Simulation summary

formula	system	functional	remark	result
pristine surface of amorphous InGaZnO4	Mo atom (bonded to 6 C) of intact adsorbed Mo(CO)6, θ = 0.86 nm⁻²	PBEsol ΔSCF on r2SCAN+rVV10 geometries	not checked against measurements; one small patch, and a learned potential made the glass; less sure for a transition metal in a compound	core-level Mo 3d5/2 binding-energy shift (relative to Mo bonded to 6 C in gaseous hexacarbonylmolybdenum) -0.29 eV
a-SiO2 with 4.1 surface OH sites per nm²	etch step (*O)3SiF + CF2(g) → (*O)2SiF-CF2-*O (CF2 inserting into the Si-O back bond), at a site with one Si that starts bonded to F at 1.56, O at 1.61, O at 1.62 and O at 1.63 Å, whose 1.61 Å bond breaks, 1.45 nm² cell	HSE06-D3(BJ)//r2SCAN+rVV10 with a CCSD(T) cluster correction	not checked against measurements; one patch of a glass that a learned potential made; one site of one small amorphous model; the surface is metastable, as it has a lower form	adsorption energy before reaction (negative if bound) -0.37 eV; reaction energy (from the separated reactants to the product) -0.35 eV